First-principles data

formula	symmetry	case	functional	result
WTaSi4	C2/m, No. 12	(100) face, film 8.0 angstroms in thickness	PBE	work function 4.3 eV
ZrRe2	P63/mmc	-	rSCAN	density of states within about 0.4 eV of the Fermi level 0.864 states/eV per atom
Ni3Pd2	C2/m, No. 12	(100) face, film 11.2 angstroms in thickness	PBE	mean distance to the nearest neighbour 2.527 Å; distance between the film's outermost nuclei 10.14 Å; shortest distance between two atoms 2.493 Å
Ba2HfPbO6	P4/mmm	-	PBEsol	lattice constant a 5.952 Å; lattice constant c 4.222 Å
Hf2ZrTiO8	Cmmm	neutral Ti-on-Hf antisite, 24-atom cell	LDA+U	theoretical widest gap near the Fermi level 2.481 eV; theoretical gap between filled and empty levels 2.481 eV
Ga4AsN3	P-43m, No. 215	-	r2SCAN	density 5.943 g/cm³; mean distance to the nearest neighbour 2.054 Å; lattice constant a 4.800 Å; mean distance from N to its 4 nearest neighbours 2.023 Å; mean distance from As to its 4 nearest neighbours 2.270 Å
GaInP2	Pmn2_1, No. 31	(110) face, film 10.7 angstroms in thickness	r2SCAN	surface energy 1.1 J/m²
Ba3SrIn4O10	P1	-	SevenNet-0 (machine-learned potential)	energy of formation -2.1 eV per atom